First-principles data

## orthorhombic HfGe (Pnma), (211)-oriented surface
r2SCAN results
specific surface energy: 1.47 J/m^2

## monoclinic ordered AlAs0.0625P0.9375 (P2/m)
HSE06 results
calculated minimum vertical gap between the valence and conduction bands: 1.95 eV

## monoclinic Bi2Ti2O7 (Cc)
HSE06 results
calculated minimum vertical gap between the valence and conduction bands: 4.01 eV
calculated band gap with SOC: 3.44 eV
experiment: Bi2Ti2O7 (Fd-3m): band gap 2.9 eV (powder), band gap 3.0 eV

## KNbSi3O9 (P-6c2)
G0W0 with spin-orbit coupling results
calculated band-gap energy: 6.38 eV

## tetragonal Ag2Si2O5 (I4/mcm)
r2SCAN results
net spin moment: 0.00 μB per atom

## orthorhombic B4As3P (Pmn21), (010)-oriented surface
r2SCAN results
specific surface energy: 1.28 J/m^2

## RbIr2B2 (I4/mmm)
r²SCAN+rVV10 results
B0: 76 GPa

## monoclinic Be4TiN4 (C2/c), neutral N vacancy defect, N-rich growth conditions
r2SCAN results
ΔEf: 3.56 eV

## rhombohedral LiSr3AlSb2Se2 (R3m)
r²SCAN+rVV10 results
formation enthalpy: -1.47 eV/atom

## orthorhombic Sc3Hf4Co4Cu3Sn3Sb4 (Imm2)
r2SCAN results
formation enthalpy: -0.64 eV/atom

## monoclinic PdAl2Br8 (C2/m)
r²SCAN+rVV10 results
crystallographic density Dx: 3.88 g cm⁻³
decomposition energy (negative if stable): 14 meV atom⁻¹
atomisation energy per atom: 3.16 eV/atom

## trigonal Na2Si(PO4)2 (P-3)
r2SCAN results
volume per atom: 11.7 Å3/atom